Simulation summary

| crystal | symmetry | system | method | remark | result |
|---|---|---|---|---|---|
| AsFCl₂ | Cm, monoclinic | - | r2SCAN+D3(BJ) | doubtful: it relaxed to a cell whose proportions differ from the given one's by over 8% | lowest optical phonon frequency at Γ (imaginary shown as negative) 58.25 cm^-1 |
| BaSr₂Ca₃O₆ | C2, monoclinic | - | MACE-MPA-0 (machine-learned potential) | - | lowest optical phonon frequency at Γ (imaginary shown as negative) -25.42 cm^-1 |
| AlB2-type MgB₂ | P6/mmm, hexagonal | - | MACE-MPA-0 (machine-learned potential) | - | lowest optical phonon frequency at Γ (imaginary shown as negative) 327.7 cm^-1 |
| Sn2SeTe | P4/mmm | on the lattice of Ge2SeTe | PBEsol | - | lowest optical phonon frequency at Γ (imaginary shown as negative) 24.78 cm^-1 |
| Pb₃S₂Te | P6₃mc, hexagonal | - | SevenNet-0 (machine-learned potential) | - | lowest optical phonon frequency at Γ (imaginary shown as negative) 12.94 cm^-1 |
| MnRu₂Co₃ | C2/m, monoclinic | - | MACE-MPA-0 (machine-learned potential) | - | lowest optical phonon frequency at Γ (imaginary shown as negative) 100.1 cm^-1 |
| HfTa2Cu3Zn6 | Cmm2 | - | PBEsol | - | lowest optical phonon frequency at Γ (imaginary shown as negative) 67.66 cm^-1 |
| Sc₆RuSe₂ | P-62m, hexagonal | - | SevenNet-0 (machine-learned potential) | - | lowest optical phonon frequency at Γ (imaginary shown as negative) 48.31 cm^-1 |
| Hf3VCo4 | P4/mmm | - | MACE-MPA-0 (machine-learned potential) | - | lowest optical phonon frequency at Γ (imaginary shown as negative) 48.15 cm^-1 |
| Sc₂Bi₂Sb₂Se₉ | Cm, monoclinic | - | PET-OMAD-S+D3(BJ) (machine-learned potential) | - | lowest optical phonon frequency at Γ (imaginary shown as negative) 45.70 cm^-1 |
| Ta₄Ti₅ | I4/mmm, tetragonal | - | PBEsol | - | lowest optical phonon frequency at Γ (imaginary shown as negative) -44.84 cm^-1 |
| Co2PdFe4 | I4mm | - | MACE-MPA-0 (machine-learned potential) | - | lowest optical phonon frequency at Γ (imaginary shown as negative) 98.93 cm^-1 |
| cubic Na₃SbSe₄ | I-43m, cubic | at 4.5 gigapascals | PBEsol | - | lowest optical phonon frequency at Γ (imaginary shown as negative) 68.33 cm^-1; double refraction (ne − no) 0.000 |
| YRh₂B₂C | I4/mmm, tetragonal | at 5 gigapascals | PET-OMat-S (machine-learned potential) | - | lowest optical phonon frequency at Γ (imaginary shown as negative) 93.76 cm^-1 |
| Mn₂CoPtNi₂ | P4mm, tetragonal | - | PBEsol | - | lowest optical phonon frequency at Γ (imaginary shown as negative) 106.3 cm^-1 |
| SrLi₂Pt | Cmcm, orthorhombic | - | PET-OMat-S (machine-learned potential) | - | lowest optical phonon frequency at Γ (imaginary shown as negative) 41.67 cm^-1 |
| TiSn3S8 | P3m1 | - | SevenNet-l3i5+D3(BJ) (machine-learned potential) | - | lowest optical phonon frequency at Γ (imaginary shown as negative) 17.35 cm^-1 |
| Rb₂CaMgBi₂ | P-4m2, tetragonal | - | optB88-vdW | - | lowest optical phonon frequency at Γ (imaginary shown as negative) 51.69 cm^-1 |
| Zr₂NbMn₂ | Immm, orthorhombic | - | r2SCAN | - | lowest optical phonon frequency at Γ (imaginary shown as negative) 123.6 cm^-1 |
| BeCd₃Se₂Te₂ | Pmm2, orthorhombic | - | PET-MAD-S 1.6 (machine-learned potential) | - | lowest optical phonon frequency at Γ (imaginary shown as negative) 30.34 cm^-1 |
| Li₂UO₄ | Cmmm, orthorhombic | - | GAM | - | lowest optical phonon frequency at Γ (imaginary shown as negative) -130.4 cm^-1; relative permittivity εr (electronic contribution, averaged over directions) 3.889; orientationally averaged refractive index in the long-wavelength limit 1.972 |
| Ir2CoPtSi2 | P3m1 | - | PET-OMat-S (machine-learned potential) | - | lowest optical phonon frequency at Γ (imaginary shown as negative) 58.30 cm^-1 |
| Cu₃GaS₆ | Cmmm, orthorhombic | - | MACE-MPA-0 (machine-learned potential) | - | lowest optical phonon frequency at Γ (imaginary shown as negative) -64.66 cm^-1 |
| V2CrRuN4 | P3m1 | - | SevenNet-0 (machine-learned potential) | - | lowest optical phonon frequency at Γ (imaginary shown as negative) -100.8 cm^-1 |
| Sc4BiSe3 | Pmmm | - | MACE-MPA-0 (machine-learned potential) | - | lowest optical phonon frequency at Γ (imaginary shown as negative) 18.75 cm^-1 |
| CsRbZn2Bi2 | P4mm | - | PBEsol | - | lowest optical phonon frequency at Γ (imaginary shown as negative) 31.01 cm^-1 |
| Fe₂Co₃Pt₂Ni | Pmm2, orthorhombic | - | MACE-MPA-0 (machine-learned potential) | - | lowest optical phonon frequency at Γ (imaginary shown as negative) -70.46 cm^-1 |
| NbMoMgC | P-3m1, trigonal | - | PET-OMAD-S (machine-learned potential) | - | lowest optical phonon frequency at Γ (imaginary shown as negative) 53.93 cm^-1 |
| ordered AlP₀.₅As₀.₅ | R-3m, rhombohedral | - | PBEsol | - | lowest optical phonon frequency at Γ (imaginary shown as negative) 45.30 cm^-1 |
| TaMoAuAl₅ | Pmm2, orthorhombic | - | PBEsol | - | lowest optical phonon frequency at Γ (imaginary shown as negative) 87.17 cm^-1 |
| FeRh₄ZnIn₂ | P4/mmm, tetragonal | - | PBEsol | - | lowest optical phonon frequency at Γ (imaginary shown as negative) 82.99 cm^-1 |
| Rb2Al2PbSn | P4mm | - | MACE-MPA-0 (machine-learned potential) | - | lowest optical phonon frequency at Γ (imaginary shown as negative) 39.20 cm^-1 |